DFT results

When a slab model of the orthorhombic Pca21 ZrO₂ (111) surface (free-standing, 10 cation layers) (spontaneous polarization along c, positive termination gains 1 F⁻ and negative termination has 1 O swapped for F, both per 46 Å²) is calculated with LDA on r²SCAN+rVV10 geometries (remark: not checked against measurements; the bare film is only metastable), the energy change from the bare film (per pair of charges put on the faces, taking up HF and giving off H2O, negative if favorable) is -4.224 eV.
When a slab model of the orthorhombic Pca21 HfO₂ (101) surface (free-standing, 8 cation layers) (spontaneous polarization along c, positive termination gains 2 F⁻ and negative termination has 2 O swapped for F, both per 36 Å²) is calculated with r²SCAN on r²SCAN+rVV10 geometries (remark: not checked against measurements; includes the effect of the field from its faces' net charge; the bare film is only metastable; it may have no barrier to the lower form; only metastable), the energy change from the bare film (per pair of charges put on the faces, taking up HF and giving off H2O, negative if favorable) is -2.949 eV.
When a free-standing 4-cation-layer (10-10) slab of hexagonal P-3m1 La₂O₃ (hkl for a 3.9 × 3.9 × 6.1 Å cell, 2×1 in-plane cell, +2 HF per face per 48 Å²) is calculated with r²SCAN+rVV10 (remark: not checked against measurements; the bare film is only metastable), the energy change from the bare film (per HF taken up, negative if favorable) is -3.070 eV.
When a slab model of the orthorhombic Pca21 Hf₀.₅Zr₀.₅O₂ (011) surface (free-standing, 8 cation layers) (polarization along the c axis, alternating Hf/Zr layers, coverage of 2 H₂O per 37 Å² on each surface) is calculated with r²SCAN+rVV10 (remark: this method missed its lab check; includes the effect of the field from its faces' net charge; the bare film is only metastable; it may have no barrier to the lower form; only metastable), the energy change from the bare film (per H2O taken up, negative if favorable) is -1.775 eV.
When a (0001) slab in vacuum with 6 cation layers cleaved from bulk wurtzite ZnO (space group P6_3mc) (2×2 periodicity, ion pairs adsorbed at 4 per 36 Å², NH₂⁻ on the positive side and H⁺ on the negative side) is calculated with LDA on r²SCAN+rVV10 geometries (remark: not checked against measurements; includes the effect of the field from its faces' net charge; the bare film is only metastable), the energy change from the bare film (per pair of charges put on the faces, taking up NH3, negative if favorable) is -1.036 eV.